Simulation summary

Gd3Cu3Sb4 in I-43d, no. 220, neutral Gd vacancy, 40 atoms per supercell, pure elements as reference
functional: MACE-MPA-0 (machine-learned potential)
formation enthalpy: 3.3 eV

Ba3Hf3As2P4 in P-1, no. 2
functional: PBEsol
ΔEf: -1.1 eV atom⁻¹